SrMn(SO4)2 [R-3] by r²SCAN+U => valence band edge splitting ΔE_v between spin channels 1.33 eV, absolute difference between majority- and minority-spin CBM energies 0.16 eV
Mn2NbV3O12 [Pm] by r²SCAN+U => valence band edge splitting ΔE_v between spin channels 1.74 eV, absolute difference between majority- and minority-spin CBM energies 0.22 eV
Fe(AsF3)2(AsF6)2 [P21/c] by r²SCAN+U+rVV10 => valence band edge splitting ΔE_v between spin channels 1.85 eV, absolute difference between majority- and minority-spin CBM energies 0.18 eV
K2InNpBr6 [P2_1/c] by r²SCAN+U => valence band edge splitting ΔE_v between spin channels 0.54 eV, absolute difference between majority- and minority-spin CBM energies 0.59 eV
K2Li2NpO4 [C2/m] by r²SCAN+U => valence band edge splitting ΔE_v between spin channels 1.80 eV, absolute difference between majority- and minority-spin CBM energies 0.37 eV
Rb2U(PO4)2 [P-3] by r²SCAN+U => valence band edge splitting ΔE_v between spin channels 1.99 eV, absolute difference between majority- and minority-spin CBM energies 0.77 eV
UPuO4 [R-3m] by r²SCAN+U => valence band edge splitting ΔE_v between spin channels 2.67 eV, absolute difference between majority- and minority-spin CBM energies 0.67 eV
C9H11MnN9O2 [C2/c] by r²SCAN+rVV10 => valence band edge splitting ΔE_v between spin channels 1.24 eV, absolute difference between majority- and minority-spin CBM energies 0.09 eV
Li3SnV4O12 [P1] by r²SCAN+U => valence band edge splitting ΔE_v between spin channels 1.71 eV, absolute difference between majority- and minority-spin CBM energies 0.33 eV
Fe4Ti2O9 [P1] by r²SCAN+U => valence band edge splitting ΔE_v between spin channels 0.05 eV, absolute difference between majority- and minority-spin CBM energies 0.29 eV
U(C2O4)2·2H2O [C2/c] by r²SCAN+rVV10 => valence band edge splitting ΔE_v between spin channels 1.73 eV, absolute difference between majority- and minority-spin CBM energies 0.94 eV
FeBr2·4H2O [P2_1/c] by r²SCAN+U+rVV10 => valence band edge splitting ΔE_v between spin channels 0.81 eV, absolute difference between majority- and minority-spin CBM energies 0.00 eV